When the indium silver cobalt antimonide In$_{3}$Ag$_{2}$Co$_{2}$Sb$_{3}$ [P3m1, no. 156] (at a pressure of 8 GPa) is calculated with PBEsol, the volume is 19.1 Å³/atom. We ran MN12-SX on the Hf-Pt compound HfPt$_{7}$ [Fm-3m, no. 225] and found that its theoretical band gap is 0.00 eV. When the aluminum sulfide AlS$_{2}$ [P-1, no. 2] (keeping the GaS$_{2}$ lattice) is calculated with rev-vdW-DF2, the bulk modulus is 23 GPa. When ordered Mo$_{0.5}$W$_{0.5}$O$_{3}$ [P4mm, no. 99] (-2.4% [110] uniaxial strain) is calculated with LDA, the theoretical band gap is 0.22 eV.